Computed values

With r2SCAN+rVV10, we obtain for ordered Na0.5Li0.5CdAlF6 (space group P312, No. 149) a formation energy of -3.3 eV atom⁻¹. Calculations on LiNaO21Si10 (space group P-1, No. 2) with r2SCAN+rVV10 yield a formation energy of -2.9 eV atom⁻¹. With r2SCAN+rVV10, we obtain for LiInTe2 (space group P-4m2) a formation energy of -0.7 eV atom⁻¹. Calculations on GeO6Ta2 (space group P1, No. 1) with r2SCANh yield a formation energy of -2.6 eV atom⁻¹. With r²SCAN, we obtain for B3PtTi2 (space group P-3m1, No. 164) a formation energy of -1.0 eV atom⁻¹. Calculations on HgInP2 (space group I-42m, No. 121) with r2SCAN+rVV10 yield a formation energy of 0.2 eV atom⁻¹. With r²SCAN, we obtain for Ru2Ta (space group P63/mmc, No. 194) a formation energy of 0.1 eV atom⁻¹. Calculations on Ga3O6Sc (space group Cm, No. 8) with r²SCAN yield a formation energy of -2.5 eV atom⁻¹. With r²SCAN, we obtain for La12NaO24Sn2V (space group P1, No. 1) a formation energy of -3.2 eV atom⁻¹. When LiNbO3 (hexagonal, R3c) is measured, the formation enthalpy is -1365.2 kJ/mol, or -2.8299 eV/atom (298 K). Calculations on paraelectric LN with r2SCAN+rVV10 yield a formation energy of -2.8 eV atom⁻¹. Experiment gives BaAl2Si2O8 (phase not stated) a formation enthalpy of -4222.1 kJ/mol (298 K). Calculations on barium aluminosilicate (space group P4222, No. 93) with GGA-PBEsol yield a formation energy of -2.9 eV atom⁻¹. Calculations on testibiopalladite (PdSbTe) with r²SCAN yield a formation energy of -0.4 eV atom⁻¹. With r2SCAN+rVV10, we obtain for Mg3NiO4Sr4 (space group P-4m2, No. 115) a formation energy of -1.9 eV atom⁻¹. Calculations on Cu3Cr2IrO6 (space group C2/m) with r2SCAN+U yield a formation energy of -1.4 eV atom⁻¹. Calculations on GaO56P16Tl31 (space group P3, No. 143) (spin-paired calculation) with r²SCAN yield a formation energy of -1.8 eV atom⁻¹. With r2SCAN+U, we obtain for Lu2Ni2O7 (space group C2/m, No. 12) a formation energy of -1.9 eV atom⁻¹. Calculations on AuBa4KS4 (space group I4/mmm, No. 139) with r²SCAN yield a formation energy of -2.0 eV atom⁻¹. Calculations on CaO5WZn (space group C2/m, No. 12) with r2SCANh yield a formation energy of -2.4 eV atom⁻¹. With r²SCAN, we obtain for S2Sc (space group Immm, No. 71) a formation energy of -1.7 eV atom⁻¹. With r2SCAN+U, we obtain for Li4HfTiO6 (space group C2) a formation energy of -3.0 eV atom⁻¹. With r²SCAN, we obtain for AcAlO6SrTi (space group P42/mmc, No. 131) a formation energy of -3.5 eV atom⁻¹. Calculations on Ni13Ir3 (space group Amm2) with r²SCAN yield a formation energy of 0.0 eV atom⁻¹. Calculations on Ag9Li2Te2 (space group P-4m2, No. 115) with r²SCAN yield a formation energy of -0.2 eV atom⁻¹. With r²SCAN, we obtain for HN5Ti4 (space group I4, No. 79) a formation energy of -1.6 eV atom⁻¹. Experiment gives Co2C (Pnnm) a formation enthalpy of 4 kcal/mol (orthorhombic, 298 K). Calculations on dicobalt carbide (space group Pnnm, No. 58) with r²SCAN yield a formation energy of 0.3 eV atom⁻¹. Calculations on GaITe (space group Pnma, No. 62) with r2SCAN+rVV10 yield a formation energy of -0.5 eV atom⁻¹. In the lab, PtZr (Cmcm) shows a formation enthalpy of -190 kJ/mol, or -0.99 eV/atom. Calculations on PtZr (space group P63/mmc, No. 194) with r²SCAN yield a formation energy of -1.0 eV atom⁻¹. Calculations on Sb2Sn5Te2 (space group P-3m1, No. 164) with r2SCAN+rVV10 yield a formation energy of -0.1 eV atom⁻¹. Calculations on CsY2ThAs2Te2 (space group R-3m) with r²SCAN yield a formation energy of -1.7 eV atom⁻¹. Calculations on LaRuSc3Sn2Sr (space group P4/mmm, No. 123) with r²SCAN yield a formation energy of -0.7 eV atom⁻¹. With r2SCANh, we obtain for Ga15La8O36Sb (space group Cm, No. 8) a formation energy of -2.6 eV atom⁻¹. Calculations on Nb6I13F (space group Cmc21) with r2SCAN+rVV10 yield a formation energy of -0.8 eV atom⁻¹.